Calculated properties

* MoCs₂F₅ in P4/mmm, #123, -1.5% biaxial strain in the (001) plane: PET-OMat-S (machine-learned potential) (remark: not the ground state; without LO-TO splitting) highest phonon wavenumber at q = 0 (without LO–TO splitting) 490 1/cm
* MgCdSSe in P3m1: TASK electron effective mass 0.25 m_0